r2SCAN run on Ho3Pt2 in R-3, (0001) surface finished: workfunction = 3.4 eV
r2SCAN run on LaPtGa6 (112) surface in P4/mmm finished: workfunction = 4.3 eV
r2SCAN run on WB (210) surface in Pnma finished: workfunction = 4.8 eV
r2SCAN+rVV10 run on Cs4AsF3 (101) surface in Cmcm finished: workfunction = 1.1 eV
r2SCAN run on Ta2NbW6Os (111) surface in P4/mmm finished: workfunction = 4.5 eV
r2SCAN+rVV10 run on La3GeTe2 (102) surface in Fddd finished: workfunction = 3.0 eV
r2SCAN run on Sc3ZrN4 in I4/mmm, (100) surface finished: workfunction = 2.2 eV
r2SCAN run on Li2Ca2ZnGeAs4 (001) surface in C2/m finished: workfunction = 3.9 eV
r2SCAN run on Sc2WC2 (11-1) surface in C2/c finished: workfunction = 3.6 eV
r2SCAN+rVV10 run on RuBi2 (010) surface in Pnnm finished: workfunction = 4.4 eV
r2SCAN run on TiBeP (10-14) surface in P63/mmc finished: workfunction = 4.3 eV
r2SCAN run on Ca48HfAl17 (10-3) surface in P-1 finished: workfunction = 2.7 eV
r2SCAN run on FePd5 (131) surface in Cmmm finished: workfunction = 5.0 eV
r2SCAN run on BaMg2Pd (041) surface in Cmcm finished: workfunction = 2.8 eV
r2SCAN+rVV10 run on Sc2ZrN2 (10-13) surface in P-3m1 finished: workfunction = 2.9 eV
r2SCAN+rVV10 run on Ge30Sb7 (001) surface in P2/m finished: workfunction = 4.6 eV
r2SCAN run on TiTa2ZnC2 (10-10) surface in P63/mmc finished: workfunction = 4.1 eV
r2SCAN run on PrNiGa (101) surface in Pnma, spin polarization neglected finished: workfunction = 2.6 eV
r2SCAN run on Cu2CdGe5S12 (100) surface in I-4 finished: workfunction = 5.8 eV
r2SCAN run on Ti2TcFe in P4/mmm, (102) surface finished: workfunction = 3.7 eV
r2SCAN run on Fe2PdCu in P4mm, (210) surface finished: workfunction = 4.3 eV
r2SCAN run on ScAl2Ge2 (01-13) surface in P-3m1 finished: workfunction = 4.2 eV
r2SCAN run on Fe4AlSi3 (112) surface in P4/mmm, spin polarization neglected finished: workfunction = 4.9 eV
r2SCAN run on LaIrSi3 (110) surface in I4mm finished: workfunction = 4.0 eV
r2SCAN run on Ta2Ga2C (10-12) surface in P63/mmc finished: workfunction = 4.0 eV
r2SCAN run on Lu2InSi2 (100) surface in P4/mbm finished: workfunction = 4.0 eV
r2SCAN run on W2Re (11-2) surface in C2/m finished: workfunction = 4.8 eV
r2SCAN run on YNbRu2 (110) surface in Fm-3m finished: workfunction = 3.7 eV
r2SCAN run on Ba3NTe (11-20) surface in P63/mmc finished: workfunction = 2.3 eV
PBEsol run on WPt2 (101) surface in Immm finished: workfunction = 5.4 eV
r2SCAN run on AcCo2Al9 (11-20) surface in P6/mmm, spin polarization neglected finished: workfunction = 4.1 eV
r2SCAN run on Sr2MgPt2 (114) surface in Immm finished: workfunction = 2.7 eV